Simulation summary

Calculations on an atomically thin sheet of BiTe<sub>2</sub>Br<sub>4</sub> (P-1) (1 layer) with SCAN+rVV10 yield an ionization energy of 6.82 eV.

Calculations on the (0001) surface of CaO (P63/mmc) (9.5 Å film) with HSE06 yield an ionization energy of 5.28 eV.

Calculations on ZnMgSe<sub>2</sub> (100) (Pmn2<sub>1</sub>) (8.2 Å film) with PBEsol yield an ionization energy of 6.01 eV.

Calculations on BaSiSe<sub>3</sub> (001) (C2/m) (21.3 Å film) with PBEsol yield an ionization energy of 4.85 eV.

Calculations on the (010) surface of Pb5CdSe6 (C2/m) (12.8 Å film) with optPBE-vdW yield an ionization energy of 4.85 eV.

Calculations on ZrCu<sub>2</sub>Na<sub>2</sub>S<sub>4</sub> (010) (C2/m) (7.4 Å film) with r²SCAN yield an ionization energy of 4.99 eV.

Calculations on InP (110) (14.5 Å film) with PBEsol yield an ionization energy of 5.18 eV. Experiment gives it an ionisation energy of 5.69 eV ((110) face, photothreshold).

Calculations on MgBa<sub>2</sub>AsSb (100) (Cmc2<sub>1</sub>) (9.5 Å film) with BLYP yield an ionization energy of 2.75 eV.

Calculations on YHOSe (010) (P2<sub>1</sub>/m) (13.8 Å film) with r2SCAN+D3(BJ) yield an ionization energy of 5.05 eV.

With HSE06+SOC, we obtain for neutral tellurium on the bismuth site in a sheet of SiBiTe<sub>3</sub> (30-atom cell) (remark: doubtful) an ionization energy of 4.68 eV.

With HSE12, we obtain for KCl<sub>2</sub> (010) (C2/m) (6.5 Å film) an ionization energy of 6.76 eV.

Calculations on AlCsSe<sub>2</sub> (001) (C2/c) (16.6 Å film) with MVS yield an ionization energy of 5.54 eV.

Calculations on the (010) surface of Li3OsO4 (C2/m) (5.8 Å film) with PBEsol (remark: not the ground state; doubtful: the cell isn't fully relaxed) yield an ionization energy of 4.58 eV.

Calculations on a sheet of RhTeBr with SCAN+rVV10 yield an ionization energy of 6.06 eV.

Calculations on HgP<sub>2</sub> (100) (Pna2<sub>1</sub>) (19.6 Å film) with LDA yield an ionization energy of 5.04 eV.

Calculations on Pb<sub>3</sub>Se<sub>2</sub>Te (110) (P2/m) (7.6 Å film) with LDA yield an ionization energy of 4.87 eV.

Calculations on the (11-20) surface of CsSrBiBr6 (P312) (15.3 Å film) with HSE06 yield an ionization energy of 7.35 eV.

With r2SCAN+D3(BJ), we obtain for a sheet of HfPt4S4Se6 (C2/m) (1 layer) an ionization energy of 5.94 eV.

With vdW-DF3-opt2, we obtain for Zn<sub>2</sub>Hg<sub>2</sub>CdTe<sub>5</sub> (100) (I-4m2) (4.5 Å film) an ionization energy of 5.24 eV.

Calculations on an atomically thin sheet of MoWSeTe<sub>3</sub> with WC (remark: doubtful) yield an ionization energy of 5.10 eV.

With TASK, we obtain for the (100) surface of IrSiTe (P21/c) (17.3 Å film) an ionization energy of 5.11 eV.

Calculations on an atomically thin sheet of Mo<sub>2</sub>SSe<sub>2</sub>Te with PBEsol (remark: doubtful) yield an ionization energy of 4.97 eV.

Calculations on a (010) surface slab of HgCd<sub>2</sub>Te<sub>3</sub> (about 14 Å thick ({110} on the underlying cubic axes), with S for the outermost Te) with TASK yield an ionization energy of 5.36 eV.

With mBEEF, we obtain for Rb<sub>2</sub>PBr<sub>5</sub> (100) (I4mm) (19.3 Å film) an ionization energy of 6.14 eV.